DFT results

We ran optB88-vdW on a Tl₂ReCl₂Br₄(001) slab in C2/m (t_film = 11.8 Å) (remark: not the ground state; doubtful: it includes the strain energy of another functional's geometry) and found that its surface energy per unit area is 0.21 J m⁻².
When Br substituting for S (site 1 of 3) in HfPt2S3Se3 in P3m1 (1 in 12) is calculated with r²SCAN+D3(BJ) (remark: doubtful), the total spin magnetic moment of the cell is 1 μB and the largest atomic spin magnetic moment is 0.165 μB.
When substitutional chromium on the platinum site in PtMn in P4/mmm (1 out of 16) is calculated with DFT (PBEsol), the density of states within about 0.4 eV of the Fermi energy is 0.675 states/eV per atom, the spin polarisation near the Fermi level is 6.99 %, the total spin magnetic moment of the cell is 3.729 μB and the largest atomic spin magnetic moment is 3.478 μB.
When HfAlC2 in P4/mmm is calculated with HSE06 hybrid DFT (remark: doubtful: it includes the strain energy of another functional's geometry), the formation enthalpy is -0.04 eV per atom.
When In₃Ga₃SeTe₅ in Cm is calculated with rVV10 (remark: without LO-TO splitting), the highest phonon wavenumber at q = 0 (without LO–TO splitting) is 236 cm^-1.
We ran r²SCAN+SOC on a neutral platinum antisite on the palladium site (site 2 of 2) in Ba₈Pt₂Pd₃ in C2/m (26-atom cell, chemical potentials of the pure elements) (remark: doubtful: it includes the strain energy of another functional's geometry) and found that its formation energy is -0.60 eV.
When In₄AlP₃Sb₂ in I4̄m2 is calculated with r2SCAN meta-GGA, the electron band mass is 0.06 m_e.
We ran r2SCAN meta-GGA on the (10-10) surface of LiRhS2 in P-3m1 (9.3 Å film) and found that its mean nearest-neighbour (NN) spacing is 2.391 Å, its film thickness measured between the outermost atomic centers is 7.988 Å and its closest atom–atom distance is 2.265 Å.